{"compound": "bulk Al2O3", "space_group": "R-3c", "system": "etch reaction 1/2 Al2O3(s) + 3 Hhfac(g) → Al(hfac)3(g) + 1.5 H2O(g)", "method": "HSE06-D3(BJ)//r2SCAN+rVV10", "remark": "only r2SCAN+rVV10 has a lab check's verdict", "total reaction energy per atom removed [eV]": -0.35}
{"compound": "bulk LiF", "space_group": "Fm-3m", "system": "etch reaction LiF(s) + CH3CN(g) → LiF(CH3CN)(g)", "method": "RPBE//r2SCAN+rVV10", "remark": "only r2SCAN+rVV10 has a lab check's verdict", "total reaction energy per atom removed [eV]": 1.53}
{"compound": "amorphous-phase HfF₄", "system": "reaction Hf* + 4 F* + 3 Zn(C2H5)2(g) → Hf vacancy + HfF(C2H5)3(g) + 3 ZnF(C2H5)(g) at a top Hf atom (originally bonded to 6 F), 1.39 nm² cell", "method": "rev-vdW-DF2//r2SCAN+rVV10", "remark": "r2SCAN+rVV10 missed its lab check on which materials etch; one site of one small amorphous model", "total reaction energy per atom removed [eV]": 5.71}
{"compound": "alpha-AlF₃ (011̄2) slab with one surplus AlF₃ formula unit on the surface", "system": "reaction Al* + 3 F* + 2 HNMe2(g) → AlF(NMe2)2(g) + 2 HF(g) at the added Al atom (originally bonded to 5 F), 1.92 nm² cell", "method": "RPBE//r2SCAN+rVV10", "remark": "r2SCAN+rVV10 missed its lab check on which materials etch", "total reaction energy per atom removed [eV]": 3.92}
{"compound": "crystalline MgCl₂", "space_group": "R-3m", "system": "etch reaction MgCl2(s) + H2(g) → MgHCl(g) + HCl(g)", "method": "rev-vdW-DF2//r2SCAN+rVV10", "remark": "only r2SCAN+rVV10 has a lab check's verdict", "total reaction energy per atom removed [eV]": 4.16}
{"compound": "NiCl₂(101̄4) carrying one additional NiCl₂ formula unit", "system": "reaction Ni* + 2 Cl* + 2 pyridine(g) → NiCl2(py)2(g) (py = pyridine) at the added Ni atom (originally bonded to 4 Cl), 1.44 nm² cell", "method": "HSE06-D3(BJ)//r2SCAN+rVV10", "remark": "not checked against measurements; a structure isn't fully relaxed; another spin state is close in energy", "total reaction energy per atom removed [eV]": -1.17}
{"compound": "crystalline PdCl₂", "space_group": "Pnnm", "system": "etch reaction PdCl2(s) + 2 NH3(g) → PdCl2(NH3)2(g)", "method": "r2SCAN+rVV10", "total reaction energy per atom removed [eV]": -0.80}
{"compound": "crystalline MgF₂", "space_group": "P42/mnm", "system": "etch reaction MgF2(s) + Hhfac(g) → MgF(hfac)(g) + HF(g)", "method": "r2SCAN+rVV10", "total reaction energy per atom removed [eV]": 3.46}
{"compound": "crystalline LaF₃", "space_group": "P-3c1", "system": "etch reaction LaF3(s) + HI(g) → LaF2I(g) + HF(g)", "method": "RPBE//r2SCAN+rVV10", "remark": "only r2SCAN+rVV10 has a lab check's verdict", "total reaction energy per atom removed [eV]": 2.44}
{"compound": "Cl-terminated m-HfO₂(1̄11) (9.2 Cl nm⁻²)", "system": "reaction Hf* + 4 Cl* + CH3SH(g) → Hf vacancy + HfCl3(SCH3)(g) + HCl(g) at a top Hf atom (originally bonded to 4 O and 3 Cl), 1.31 nm² cell", "method": "ωB97M-V//r2SCAN+rVV10", "remark": "r2SCAN+rVV10 missed its lab check on which materials etch; includes the strain of a crowded layer; may include a rearrangement of the surface", "total reaction energy per atom removed [eV]": 2.47}
{"compound": "crystalline HfO₂", "space_group": "P21/c", "system": "etch reaction HfO2(s) + 4 CF3COOH(g) → Hf(CF3COO)4(g) + 2 H2O(g)", "method": "rev-vdW-DF2//r2SCAN+rVV10", "remark": "only r2SCAN+rVV10 has a lab check's verdict", "total reaction energy per atom removed [eV]": 0.65}
{"compound": "HfF₄(100) surface", "system": "reaction Hf* + 4 F* + 4 SiH4(g) → Hf vacancy + HfH4(g) + 4 SiH3F(g) at a top Hf atom (originally bonded to 6 F), 1.52 nm² cell", "method": "ωB97M-V//r2SCAN+rVV10", "remark": "r2SCAN+rVV10 missed its lab check on which materials etch", "total reaction energy per atom removed [eV]": 8.28}
{"compound": "fluorinated β-Ga₂O₃(010) with 11.6 F/nm²", "system": "reaction Ga* + 3 F* + 2 HCl(g) → Ga vacancy + GaFCl2(g) + 2 HF(g) at a top Ga atom (originally bonded to 3 F and 2 O), 1.37 nm² cell", "method": "ωB97M-V//r2SCAN+rVV10", "remark": "r2SCAN+rVV10 missed its lab check on which materials etch; the surface is metastable, as it has a lower form", "total reaction energy per atom removed [eV]": 4.08}
{"compound": "crystalline YF₃", "space_group": "Pnma", "system": "etch reaction YF3(s) + CH4(g) → YF2(CH3)(g) + HF(g)", "method": "r2SCAN+rVV10", "total reaction energy per atom removed [eV]": 7.55}
{"compound": "bare bixbyite In2O3(111)", "system": "reaction In* + 3 HCl(g) + 2 THF(g) → In vacancy holding 3 H + InCl3(THF)2(g) at a top In atom (originally bonded to 5 O), 1.78 nm² cell", "method": "RPBE//r2SCAN+rVV10", "remark": "not checked against measurements", "total reaction energy per atom removed [eV]": -2.40}
{"compound": "crystalline Cr₂O₃", "space_group": "R-3c", "system": "etch reaction 1/2 Cr2O3(s) + 3 Hacac(g) → Cr(acac)3(g) + 1.5 H2O(g)", "method": "HSE06-D3(BJ)//r2SCAN+rVV10", "remark": "only r2SCAN+rVV10 has a lab check's verdict", "total reaction energy per atom removed [eV]": -0.27}
{"compound": "β-ZrF₄ (100) surface", "system": "reaction Zr* + 4 F* + C2H6(g) → Zr vacancy + ZrF3(C2H5)(g) + HF(g) at a top Zr atom (originally bonded to 6 F), 1.54 nm² cell", "method": "r2SCAN+rVV10", "remark": "this method missed its lab check on which materials etch", "total reaction energy per atom removed [eV]": 5.89}
{"compound": "crystalline ZnO", "space_group": "P63mc", "system": "etch reaction ZnO(s) + 2 HCl(g) + en(g) → ZnCl2(en)(g) + H2O(g) (en = ethylenediamine)", "method": "RPBE//r2SCAN+rVV10", "remark": "only r2SCAN+rVV10 has a lab check's verdict", "total reaction energy per atom removed [eV]": -1.95}
{"compound": "bulk Co", "space_group": "P63/mmc", "system": "etch reaction Co(s) + 3 PF3(g) → Co(PF3)3(g)", "method": "RPBE//r2SCAN+rVV10", "remark": "only r2SCAN+rVV10 has a lab check's verdict", "total reaction energy per atom removed [eV]": 0.65}
{"compound": "CoCl2(10-14)", "system": "reaction Co* + 2 Cl* + 2 HBr(g) → Co vacancy + CoBr2(g) + 2 HCl(g) at a top Co atom (originally bonded to 5 Cl), 1.49 nm² cell", "method": "rev-vdW-DF2//r2SCAN+rVV10", "remark": "r2SCAN+rVV10 missed its lab check on which materials etch", "total reaction energy per atom removed [eV]": 1.85}
{"compound": "amorphous AlOF", "system": "reaction Al* + 3 F* + 3 Hhfac(g) → Al vacancy + Al(hfac)3(g) + 3 HF(g) at a top Al atom (originally bonded to 4 F and 2 O), in a rebuilt form of the surface, 1.39 nm² cell", "method": "HSE06-D3(BJ)//r2SCAN+rVV10", "remark": "r2SCAN+rVV10 missed its lab check on which materials etch; one site of one small amorphous model", "total reaction energy per atom removed [eV]": 3.81}
{"compound": "delta-ZnCl₂ (100)", "system": "reaction Zn* + 2 Cl* + HNMe2(g) → Zn vacancy + ZnCl(NMe2)(g) + HCl(g) at a top Zn atom (originally bonded to 4 Cl), 1.82 nm² cell", "method": "ωB97M-V//r2SCAN+rVV10", "remark": "r2SCAN+rVV10 missed its lab check on which materials etch", "total reaction energy per atom removed [eV]": 3.81}
{"compound": "crystalline MnCl₂", "space_group": "R-3m", "system": "etch reaction MnCl2(s) + CO(g) → MnCl2(CO)(g)", "method": "r2SCAN+rVV10", "total reaction energy per atom removed [eV]": 1.90}
{"compound": "CuCl2(001)", "system": "reaction Cu* + 2 Cl* + 2 pyridine(g) → Cu vacancy + CuCl2(py)2(g) (py = pyridine) at a top Cu atom (originally bonded to 4 Cl), 1.67 nm² cell", "method": "r2SCAN+rVV10", "remark": "not checked against measurements; a lower magnetic state may exist", "total reaction energy per atom removed [eV]": 1.18}
{"compound": "InF₃(011̄2) surface", "system": "reaction In* + 3 F* + 3 HCl(g) → In vacancy + InCl3(g) + 3 HF(g) at a top In atom (originally bonded to 6 F), 1.17 nm² cell", "method": "HSE06-D3(BJ)//r2SCAN+rVV10", "remark": "r2SCAN+rVV10 missed its lab check on which materials etch", "total reaction energy per atom removed [eV]": 2.76}
{"compound": "fluorinated (111) surface of cubic bixbyite Y₂O₃, 3.1 F atoms/nm²", "system": "reaction Y* + 3 F* + 3 HCl(g) → Y vacancy + YCl3(g) + 3 HF(g) at a top Y atom (originally bonded to 3 O and 3 F), 1.94 nm² cell", "method": "rev-vdW-DF2//r2SCAN+rVV10", "remark": "r2SCAN+rVV10 missed its lab check on which materials etch", "total reaction energy per atom removed [eV]": 8.16}
{"compound": "fluorinated anatase TiO₂ (101) slab with 10.3 F atoms per square nanometre", "system": "reaction Ti* + 4 F* + 2 Hacac(g) → Ti vacancy + TiF2(acac)2(g) + 2 HF(g) at a top Ti atom (originally bonded to 4 O and 2 F), 1.16 nm² cell", "method": "HSE06-D3(BJ)//r2SCAN+rVV10", "remark": "r2SCAN+rVV10 missed its lab check on which materials etch", "total reaction energy per atom removed [eV]": 3.59}